Calculated properties

PBEsol gives a two-dimensional (2D) nanosheet of PtZrSSe<sub>3</sub> (remark: doubtful) an electron affinity of 4.90 eV.
HSEsol gives a sheet of SnGeS4 (+1% uniaxial strain in its plane, at right angles to a shortest lattice vector) an electron affinity of 5.48 eV.
r2SCAN predicts that a two-dimensional (2D) nanosheet of WSeTe has an electron affinity of 3.68 eV.
HSE06@PBE predicts that a two-dimensional (2D) nanosheet of BiSbTe<sub>3</sub> (in-plane strain: +3%, biaxial) has an electron affinity of 4.57 eV.
PBE predicts that a sheet of Ag2Ga2SeSTe2 (on the lattice of In2Ga2SeSTe2) has an electron affinity of 3.57 eV.
r2SCAN gives a two-dimensional (2D) nanosheet of Mg<sub>2</sub>SiSe<sub>6</sub>S (in-plane strain: -0.75%, biaxial) (remark: doubtful: the cells may differ in a second way, such as a distortion that only some of them made, so their differences needn't come from the stated change) an electron affinity of 5.04 eV.
PBE predicts that a two-dimensional (2D) nanosheet of GeSe (germanium(II) selenide) (in-plane strain: +3.2%, biaxial) has an electron affinity of 3.60 eV.
HSE06 gives a sheet of W2Se3S (+1% biaxial strain in its plane) (remark: doubtful) an electron affinity of 3.67 eV.
HSE06@PBE predicts that a two-dimensional (2D) nanosheet of SnSe (stannous selenide) (in-plane strain: +1%, biaxial) has an electron affinity of 3.31 eV.
HSE06 predicts that a two-dimensional (2D) nanosheet of BiSc<sub>2</sub>SbSe<sub>4</sub>Te<sub>2</sub> (in-plane strain: +2%, biaxial) (remark: doubtful) has an electron affinity of 3.37 eV.
optB88-vdW gives a two-dimensional (2D) nanosheet of CdAs<sub>2</sub>SnS<sub>6</sub> an electron affinity of 5.02 eV.
PBE+D3(BJ) gives a two-dimensional (2D) nanosheet of Sn<sub>3</sub>GeSSe<sub>7</sub> (remark: doubtful) an electron affinity of 5.54 eV.
HSEsol gives a sheet of CrPCl (+3% uniaxial strain in its plane, at right angles to a shortest lattice vector, other dimensions held) (remark: doubtful) an electron affinity of 5.30 eV.
r²SCAN+rVV10 predicts that a two-dimensional (2D) nanosheet of Bi<sub>5</sub>SbTe<sub>9</sub> (in-plane strain: +0.5%, biaxial) has an electron affinity of 4.37 eV.
MS2 gives a sheet of CrCl3 (+1.5% biaxial strain in its plane) an electron affinity of 4.27 eV.
r²SCAN+rVV10 predicts that a two-dimensional (2D) nanosheet of GeTe (germanium(II) telluride) has an electron affinity of 3.46 eV.
HSE03 predicts that a two-dimensional (2D) nanosheet of ordered W<sub>0.5</sub>Mo<sub>0.5</sub>Te<sub>2</sub> (+6% uniaxial strain along the shortest lattice vector, other dimensions fixed) has an electron affinity of 4.07 eV.
PBE predicts that a two-dimensional (2D) nanosheet of Sn<sub>2</sub>Hf<sub>2</sub>S<sub>3</sub>Se<sub>5</sub> (remark: doubtful) has an electron affinity of 5.07 eV.
LDA gives a two-dimensional (2D) nanosheet of SnGeSeTe (uniaxially strained by -1.6% along a shortest lattice vector) (remark: doubtful) an electron affinity of 3.69 eV.
r2SCAN predicts that a two-dimensional (2D) nanosheet of Pt<sub>4</sub>Se<sub>3</sub>S<sub>3</sub>Te<sub>2</sub> (remark: doubtful) has an electron affinity of 4.77 eV.
revPBE+D3(BJ) gives a two-dimensional (2D) nanosheet of Bi<sub>2</sub>Se<sub>3</sub> (dibismuth triselenide) an electron affinity of 4.25 eV.
rSCAN predicts that a two-dimensional (2D) nanosheet of CdI<sub>2</sub> (cadmium diiodide) has an electron affinity of 3.71 eV.
rSCAN predicts that a sheet of InGaS2 (remark: doubtful) has an electron affinity of 3.99 eV.
PBE gives a two-dimensional (2D) nanosheet of Pt<sub>2</sub>SnS<sub>6</sub> an electron affinity of 4.46 eV.
PBE predicts that a sheet of GaTe (+1.6% biaxial strain in its plane) has an electron affinity of 4.00 eV.
HSE06@PBE predicts that a two-dimensional (2D) nanosheet of CdBr<sub>2</sub> (cadmium dibromide) (lattice fixed to that of CdCl<sub>2</sub>) has an electron affinity of 3.50 eV.
HSE06 gives a two-dimensional (2D) nanosheet of ordered W<sub>0.5</sub>Mo<sub>0.5</sub>Se<sub>2</sub> (in-plane uniaxial ε = +1.2%, ⊥ shortest lattice translation) an electron affinity of 3.59 eV.
PBE gives a two-dimensional (2D) nanosheet of ordered Sb<sub>2</sub>S<sub>1.5</sub>Se<sub>1.5</sub> (in-plane strain: +2%, biaxial) (remark: doubtful) an electron affinity of 4.75 eV.
HSE06+D3(BJ) gives a two-dimensional (2D) nanosheet of Sb<sub>2</sub>Se<sub>2</sub>Te (in-plane strain: +0.75%, biaxial) (remark: doubtful) an electron affinity of 4.78 eV.
r2SCAN gives a sheet of HfSnS4 an electron affinity of 6.21 eV.
PBEsol predicts that a two-dimensional (2D) nanosheet of GeBiGaSe<sub>4</sub> has an electron affinity of 4.85 eV.
HSE03 gives a two-dimensional (2D) nanosheet of Sb<sub>2</sub>Te<sub>3</sub> (diantimony tritelluride) an electron affinity of 4.15 eV.